Q: What does optPBE-vdW give for In6PSb5 in C222?
A: The mean atomic volume is 35.1 Å³/atom.

Q: What does optB88-vdW give for NbPtS2Se2 in P-3m1?
A: The lowest Γ-point phonon frequency excluding acoustic modes (imaginary reported as negative) is 26.73 cm⁻¹.

Q: What does HSE06 give for CrB-type YGe in Cmcm ([100] axis strained uniaxially by -2.4%)?
A: The density of electronic states g(E) within roughly 0.2 eV on either side of the Fermi level is 0.422 states/eV per atom, the mean magnitude of the group velocity on the Fermi surface is 5.511 10⁵ m/s and the stress along the uniaxial loading direction (positive for tension) is -2.929 GPa.

Q: What does r2SCAN+D3(BJ) give for SiHF3 in Cmc21?
A: The computed minimum direct band gap is 9.080 eV.